DFT results

According to LAK on r²SCAN geometries, an O atom (bonded to 2 In, 1 Ga and 1 Zn at 1.93 to 2.22 Å) in amorphous InGaZnO$_4$ cooled from the melt at 270 K/ps (defect-free, quenched sample 4) (remark: such values missed their lab check; a learned potential made the glass) has a quadrupole coupling C_Q of ¹⁷O of -2.45 MHz.